Computed values

At the PET-OMat-S (machine-learned potential) level, the (1 0 0) Cs2AuMnBr6 surface (#139) (film thickness 7.7 Å) shows a specific surface energy of 0.0 J/m^2.
According to DFT-HSE06, Ga substituting for Sn in Ta2V3Sn (P63/mmc) (16.7% Ga) has a DOS near E_F (about ±0.4 eV) of 0.771 states/eV per atom.
According to DFT (LDA), a neutral Ni vacancy (8-fold site) in Ni5Ge3 (P63/mcm) (32-atom cell) has a DOS near E_F (about ±0.4 eV) of 0.441 states/eV per atom.
At the r2SCAN+rVV10 level, a neutral Se-on-Co antisite in Co4PdSe8 (I-4m2) (26-atom cell) shows a DOS near E_F (about ±0.4 eV) of 0.503 states/eV per atom.
At the DFT-PBEsol level, Rb2KCu3AsP (#160) shows a bulk modulus of 25 GPa.
According to SOGGA, ScRhCuSi2 (#119) has a DOS near E_F (about ±0.2 eV) of 0.635 states/eV per atom.
According to PBEsol+DMFT, Co_Cr in TaCrB4 (#191) (site fraction 1/4) has a long-time d-shell moment in the paramagnet (maximum over sites) of 1.108 Bohr magnetons and a max. d-shell μ_inst of 2.150 Bohr magnetons.
At the DFT-HSE06 level, a (0 0 1)-oriented surface of GeO2 (germanium(IV) oxide) (#62) (film thickness 12.2 Å) shows a mean nearest-neighbour distance of 1.783 Å, a slab thickness between the outermost nuclei of 10.85 Å and a shortest interatomic contact of 1.736 Å.